Simulation summary

Pr2O2Se (P-3m1)
functional: r²SCAN
splitting of the top two valence bands: 0.00 eV

calcium hexafluoroplatinate (CaPtF₆) (No. 163)
functional: r²SCAN
splitting of the top two valence bands: 0.02 eV